compound	symmetry	case	theory	remark	result
Mg2In	Pmmn	-	DFT (PBEsol)	-	lattice parameter a 3.366 angstrom; unit cell dimension b 4.847 angstrom; unit-cell parameter c 8.276 angstrom; calculated density 4.020 g/cc; average distance from each atom to its closest neighbor 2.941 angstrom
CsO (cesium peroxide)	Cmce	-	DD-RSH-CAM	-	calculated E_gap 5.25 eV
ordered PbS0.4Te0.6	C2/m	-	DFT (r2SCAN)	-	mean first-shell distance ⟨R⟩ for the Pb site 3.156 angstrom
TiTa2Mo	P4/mmm	-	DFT (PBEsol)	without LO-TO splitting	highest optical phonon frequency at Γ 248 cm⁻¹
Mg3S2Te4Zn3	P1	-	PBEsol+U	doubtful: it includes the strain energy of another functional's geometry	ΔH_mix relative to Zn3STe2 (Imm2) and Mg3STe2 (Imm2) 33.34 meV atom⁻¹
Mg2Pd3Sb	P-3m1	+1.2% biaxial strain in the (0001) plane	r²SCAN+SOC	-	near-Fermi-level density of states (DOS, window half-width ≈ 0.2 eV) 0.333 states/eV per atom; mean in-plane normal stress in the tension-positive convention 2.481 GPa
TiZr2S3Se3	P3m1	-	MACE-MPA-0+D3(BJ) (machine-learned potential)	-	formation energy from the elements -1.41 eV/atom
AgGa2LiS4	I-4	using the LiAgGa2Se4 cell parameters	hybrid DFT (HSE06)	-	calculated minimum direct energy gap 2.652 eV
AsCuS2Sc2	I-4m2	-	hybrid DFT (HSE06)	-	average volume per atom 23.4 Å³ per atom
BiLi2Rb	Fm-3m	-	DFT-LDA	-	formation energy from the elements -0.45 eV/atom
Heusler-type trimanganese silicide	-	uniaxial strain ε = -2.4% along [001]	DFT (PBEsol)	doubtful	lowest ω_opt(Γ) (< 0 if imaginary) 226.4 cm⁻¹
wurtzite indium phosphide	-	-	DFT (r2SCAN)	-	lowest ω_opt(Γ) (< 0 if imaginary) 53.91 cm⁻¹
AgZr6Sn	P-6m2	-	hybrid DFT (HSE06)	-	calculated E_gap 0.00 eV
BrF4I3Rb4	Amm2	uniaxial strain ε = +0.5% along [001]	WC	-	average volume per atom 28.0 Å³ per atom
CN5Ta6	P-31m	-	SCAN+rVV10	-	average volume per atom 10.5 Å³ per atom
AlCo2Rh	P4/mmm	-	hybrid DFT (HSE06)	doubtful: the cell is unstable against strain in DFT	elastic stiffness constant C11 11.89 GPa; elastic stiffness constant C12 202.5 GPa; elastic stiffness constant C13 187.5 GPa; elastic stiffness constant C33 25.53 GPa; elastic stiffness constant C44 -28.70 GPa
BBaF2GaO3	P6_3/m	-	DFT (r2SCAN)	-	calculated E_gap 6.02 eV
InGa3P2Sb2	Amm2	on the lattice of InGa3P2As2	sX-LDA	-	calculated E_gap 0.33 eV
CuGaC4P3N	R3m	-	DFT (PBEsol)	doubtful: it relaxed to a cell whose proportions differ from the given one's by over 8%	formation energy from the elements 0.97 eV/atom
Mg2In3GaO8	R-3m	-	DFT (r2SCAN)	without LO-TO splitting	highest optical phonon frequency at Γ 627 cm⁻¹
La3Ni2Au	P4/mmm	-	hybrid DFT (HSE06)	-	elastic stiffness constant C33 108.9 GPa; elastic stiffness constant C44 8.87 GPa; νH 0.386; polycrystalline longitudinal sound velocity 3.213 km s⁻¹; transverse sound velocity vt of the polycrystalline aggregate 1.383 km s⁻¹; ΘD (elastic) 161.8 K
Ag2LaMg	R-3m	-	hybrid DFT (HSE06)	-	calculated E_gap 0.00 eV
ordered Hf0.75Ti0.25O2	C2/m	biaxially strained by -2.4% in the (001) plane, cell otherwise fixed	DFT (r2SCAN)	-	low-frequency dielectric constant 39.2
Au2SbSn	R3m	-	r²SCAN+SOC	-	near-Fermi-level density of states (DOS, window half-width ≈ 0.2 eV) 0.442 states/eV per atom; mean Fermi speed 9.482 10⁵ m/s
Al2Ga2In3P7	R3m	-	MS-PBEl	doubtful: it includes the strain energy of another functional's geometry	formation energy from the elements -0.38 eV/atom
ordered Ba0.5Sr2.5OS2	Cm	-	DFT (PBEsol)	-	hole conductivity effective mass (directional harmonic mean) 0.628 m₀; G_Hill 29.64 GPa; isotropic Young's modulus in the Voigt–Reuss–Hill (VRH) scheme 75.59 GPa; ω_max(Γ) of the simulation cell 328.3 cm⁻¹; ΔH_mix relative to Ba3OS2 (P-3m1) and Sr3OS2 (P-3m1) 2.063 meV atom⁻¹; νH 0.275
ordered CaZnS1.25Se0.75	P3m1	-	SCAN+rVV10	-	calculated minimum direct energy gap 1.688 eV
Al3Ge2PdSr3	P-62m	-	MACE-MPA-0 (machine-learned potential)	-	bulk modulus K 49 GPa
ordered Si0.5Ge0.5	Imm2	(001)-plane biaxial strain: -0.8%	DFT (r2SCAN)	-	lowest ω_opt(Γ) (< 0 if imaginary) 107.4 cm⁻¹
ordered ZnGe0.5Si0.5N2	I-4	-	GW (G0W0@r²SCAN)	-	calculated minimum direct energy gap 4.211 eV
AlIn2Pd9	Immm	-	DFT (r2SCAN)	-	average volume per atom 15.5 Å³ per atom
Na5InO4	P2/m	-	SevenNet-l3i5 (machine-learned potential)	-	lowest ω_opt(Γ) (< 0 if imaginary) 19.99 cm⁻¹